At the GGA-PBEsol level, Sm2Y2BiSb [I4mm] shows a ΔE(f → empty bands) in the Hubbard-I limit of 5.7 eV. According to GGA-PBE, LaTe3 [Pm-3m] has a mean atomic volume of 30.2 Å³ per atom. According to r²SCAN+U, NiTeO4 [I41md] has a maximum altermagnetic spin splitting of 0.56 eV and an average AM spin splitting of 0.114 eV. According to r²SCAN, Mn7VO12 [F-43m] has a mean atomic volume of 10.8 Å³ per atom. According to r²SCAN+rVV10, LaLuS3 [Pnma] has an E_f of -2.44 eV per atom. According to r²SCAN, Li2SrCa2O4 [R3m] has a mean atomic volume of 12.7 Å³ per atom. According to r²SCAN+U+rVV10, TiBr2Cl [Cmcm] has a mean atomic volume of 27.9 Å³ per atom. According to the learned potential PET-OMATPES, at its own relaxed structure and not DFT's, ThCrH8 [Amm2] has a V0 (MLIP-relaxed structure) of 7.47 Å³ per atom, a formation energy from a machine learning potential at its own optimized geometries of -0.253 eV per atom and a MLIP energy above competing phases (MLIP-relaxed structures) of 47 meV per atom. According to r²SCAN+rVV10, Rb2CuInCl6 [P-3m1] has a magnetic moment per atom of 0.00 μB/atom. At the r²SCAN level, LuCdAl [P-6m2] shows an E_f of -0.38 eV per atom. At the r²SCAN level, LaGdSb [I4/mmm] shows a maximum on-site magnetic moment of 7.68 Bohr magnetons, a saturation magnetization of 1.10 T, an absolute DOS spin polarization at EF of 1 % and an energy gain of the FM state over the most stable alternative spin configuration of 49 meV per magnetic atom. According to r²SCAN+U, Mg2NiIrO6 [R3] has an E_f of -1.78 eV per atom. At the r²SCAN level, Na5FeS4 [P21/m] shows a calculated Eg of 1.67 eV. At the GGA-PBE level, Na3VF6 [P21/c] shows an E_f of -2.84 eV per atom. According to r²SCAN+U+rVV10, K2MnCl5 [P4/mmm] has a crystal density of 2.30 g/cc and an energy above the lowest-energy combination of other phases of 33 meV per atom. At the r²SCAN level, LiLuSi2O6 [C2/c] shows a magnetic moment per atom of 0.00 μB/atom.